{"formula": "NbN (niobium nitride)", "sg": "P-6m2", "case": "Cd solute, rich limits set by the pure elements or spontaneous vacancies, ignoring other compounds", "xc": "PBEsol on r2SCAN geometries", "remark": "the same calculation in r2SCAN missed its lab check; a structure wasn't relaxed in its final electronic state; this route is in doubt", "equilibrium activation energy Q for diffusion via N vacancies in the Nb-rich limit, measured from its lowest-energy site [eV]": 8.64, "activation energy for N-vacancy-mediated diffusion at equilibrium under N-rich conditions, referenced to the most stable site [eV]": 16.63}